Compound & Symmetry & Functional & N(E) within ~0.2 eV of E$_{F}$ [states/eV per atom] & Mean Fermi speed [10⁵ m/s] & Spin polarisation of the electronic states near the Fermi level [%] & Largest local spin magnetic moment μ$_{spin}$ [Bohr magnetons] & observed \\
\hline
Heusler Co2MnGa & Fm-3m & vdW-DF-cx & 0.551 & 1.887 & 77.97 & 2.556 & ordered moment 3 μB (L21, for Mn) \\